DFT results

crystal	symmetry	theory	wavenumber of the most intense infrared band [cm-1]	maximum IR mode intensity [km/mol]	total infrared intensity [km/mol]	highest polar LO phonon frequency [cm-1]
SrFe12O19	P63/mmc	r²SCAN+U and HSE06	428	5701	31134	716
francisite-type ErCu3O2(SeO3)2Cl	-	r²SCAN and HSE06	681	1202	6369	824
paraelectric Sn2P2S6	-	DFT (r2SCAN)	554	1038	4486	593
C2H4Cl2Pt	P-1	r²SCAN+rVV10 and r²SCAN	1039	29.8	353	3231
Mn4SiO4(TeO3)Cl2	P21/m	r²SCAN+U+rVV10 and HSE06	940	1067	8368	983
Ti3O3N2	Cm	DFT (r2SCAN)	408	7350	19893	864
Ca2FeO3Br	P4/nmm	r²SCAN+U+rVV10 and HSE06	315	1383	4883	759
brownmillerite Ca2Cr2O5	-	r²SCAN+U and HSE06	343	1205	7886	784
Bi4SnTe7	P-3m1	r²SCAN+rVV10 and r²SCAN	60	3724	6982	143
Sr5N2S2	C2/m	r²SCAN+rVV10 and r²SCAN	325	1442	5921	430
double perovskite Ca2InOsO6	-	r²SCAN and HSE06	562	1526	9931	737
beta-AgBiSe2	-	DFT (r2SCAN)	62	844	1721	160
Cd5TeSe4	P3m1	r²SCAN+rVV10 and r²SCAN	165	599	1486	202
Eu(ClO4)3	P63/m	PBEsol+U	1012	3651	9836	1275
Ba2SrBi2	Cmc21	r²SCAN+rVV10 and r²SCAN	81	162	606	148
K3GeSe3	C2/m	r²SCAN+rVV10 and r²SCAN	271	157	884	298